Calculated properties

GePbCSn (Pmm2) was studied in PBE, where its formation energy per atom equals 0.8 eV/atom.